Calculated properties

crystal; symmetry; system; functional; remark; result
FeSb2Se4; C2/m; -; r²SCAN+rVV10; -; "average Fe vibrational frequency ωav 136 1/cm; average Sb vibrational frequency ωav 101 1/cm; average Se vibrational frequency ωav 128 1/cm"
Be2SeS; No. 115; -; HSE06; -; "ε∞ 5.24; refr. index 2.29; refractive index anisotropy (Δn) 0.002; below-bandgap Fresnel reflectance 0.154; electronic polarizability 8.82 Å³ per formula unit"
Ga2SbAs; No. 122; hole-type charge carriers; r²SCAN with spin–orbit coupling; The undoped crystal's own electrons and holes change the coefficient by 10 μV/K or more up to 10¹⁸ per cm³ at 900 K, and the second set's often at heavier doping and lower temperature too. Those values hang on the gap, and on giving electrons and holes the same relaxation time. r2SCAN usually makes a gap too narrow. HSE06 gives these bands a gap of 0.97 eV; "maximum PF/τ at 300 K with a Seebeck coefficient of at least 100 μV/K in magnitude 4.8 ×10¹⁰ W/(m K² s); maximum PF/τ at 600 K with a Seebeck coefficient of at least 100 μV/K in magnitude 18 ×10¹⁰ W/(m K² s); maximum PF/τ at 900 K with a Seebeck coefficient of at least 100 μV/K in magnitude 42 ×10¹⁰ W/(m K² s)"
Sr2OTe; No. 129; -; r²SCAN and r²SCAN+rVV10; -; static dielectric constant 12.0
Mg2HgTe3; No. 9; at T = 300 K; r²SCAN+rVV10; -; "ω at 50% κph accumulation (100 nm grains) 30 1/cm; ω at 90% κph accumulation (100 nm grains) 79 1/cm"
CdBeTe2; No. 26; -; r2SCAN; -; "refractive index for light polarized along the a axis 2.640; refractive index for light polarized along the b axis 2.713; refractive index for polarisation parallel to the c-axis 2.714"
Bi2SeS2; No. 71; -; HSE06 with spin–orbit coupling; -; "undoped c-axis Seebeck coefficient at 300 K -145 μV/K; undoped c-axis Seebeck coefficient at 600 K -200 μV/K; undoped c-axis Seebeck coefficient at 900 K -221 μV/K"
Ag2Nb4O11; No. 9; at T = 300 K; r2SCAN; -; "ω at 50% κph accumulation (100 nm grains) 102 1/cm; ω at 90% κph accumulation (100 nm grains) 385 1/cm"